Computed values

r²SCAN+rVV10 run on AlF3 bulk phase [R-3c], etch reaction AlF3(s) + 2 Hhfac(g) → AlF(hfac)2(g) + 2 HF(g) finished: overall reaction energy per removed atom = 2.36 eV
HSE06-D3(BJ)//r²SCAN+rVV10 run on β-ZrF4(100), reaction Zr* + 4 F* + 2 HBr(g) → Zr vacancy + ZrF2Br2(g) + 2 HF(g) at a top Zr atom (originally bonded to 6 F), 1.54 nm² cell (remark: r2SCAN+rVV10 missed its lab check on which materials etch) finished: overall reaction energy per removed atom = 3.34 eV
r²SCAN+rVV10 run on am-HfO2 with 6.7 F per nm² of surface, reaction Hf* + 4 F* + 2 SiH4(g) → Hf vacancy + HfH2F2(g) + 2 SiH3F(g) at a top Hf atom (originally bonded to 5 F and 1 O), lateral cell area of 1.19 nm² (remark: this method missed its lab check on which materials etch; one patch of a glass that a learned potential made; the surface is metastable, as it has a lower form) finished: overall reaction energy per removed atom = 6.51 eV
RPBE//r²SCAN+rVV10 run on surface-fluorinated monoclinic ZrO2(-111) (F coverage: 18.0 atoms/nm²), reaction Zr* + 4 F* + 2 Si(CH3)3(OCH3)(g) → Zr vacancy + ZrF2(OCH3)2(g) + 2 SiF(CH3)3(g) at a top Zr atom (originally bonded to already come out onto the surface, 6.4 Å from its site, and has 6 F), 1.33 nm² cell of a rebuilt version of the surface (remark: r2SCAN+rVV10 missed its lab check on which materials etch; the surface has many rebuilt forms, and lower ones may exist; the surface is metastable, as it has a lower form) finished: overall reaction energy per removed atom = 0.59 eV